DFT results

## GdHf₃Ti₈O₂₃F (#1)
r2SCAN results
mass per unit volume: 5.76 g cm⁻³
formation energy ΔEcp relative to the most competing phases: 36 meV/atom
cohesion energy: 7.00 eV atom⁻¹

## Ag2AlBSe4 (I-4)
the study of doping limits (r2SCAN, against HSE06's band edges) results
EC − EF at the n-type doping limit: 1.35 eV